| Crystal | Symmetry | Case | Functional | Result |
|---|---|---|---|---|
| monoclinic SiMnSe4 | C2/m | in the TiMnSe4 lattice | r2SCAN+rVV10 | mean distance to the nearest neighbour 2.459 Å; mean distance from the Si site to its 6 nearest neighbours 2.464 Å |
| monoclinic NbCuO3 | P2_1/c | - | r2SCAN | mean electron mass 1.26 m_e |
| tetragonal Nb2GeAs3 | P-4m2 | - | HSE06 | lowest optical phonon at the zone centre (negative if imaginary) 121.4 cm⁻¹ |
| monoclinic Ni4Pd | C2/m | - | EAM (force field) | bulk modulus 160 GPa |